Calculated properties

ScPd<sub>2</sub>Au<sub>2</sub> [C2/m, No. 12] was studied in r²SCAN, where its resistivity times mean free path along worst axis equals 25.6 ×10⁻¹⁶ Ω m².
La<sub>3</sub>Rh<sub>4</sub>As<sub>4</sub> [Immm, No. 71] was studied in r²SCAN, where its resistivity times mean free path along worst axis equals 47.4 ×10⁻¹⁶ Ω m².